| Compound | Space group | Method | CBM effective mass [m₀] |
|---|---|---|---|
| Ga(OH)2F | P21/c | DFT-r2SCAN | 0.44 |
| NaTlBi2Ti2O8 | P21 | r2SCAN+rVV10 | 1.44 |
| MgBe3S4 | P63mc | DFT-r2SCAN | 0.48 |
| ZnThN2 | P3m1 | r2SCAN, without spin-orbit coupling, over all directions | 0.38 |
| Y3AgSiSe7 | P63 | r2SCAN+rVV10, without spin-orbit coupling, over all directions | 0.92 |
| Cd3B4O9 | Cmm2 | DFT-r2SCAN | 0.44 |
| CsRb2K(TeO3)2 | P-3 | r2SCAN+rVV10 | 1.41 |
| CsKAgNbS4 | Fdd2 | r2SCAN+rVV10 | 2.42 |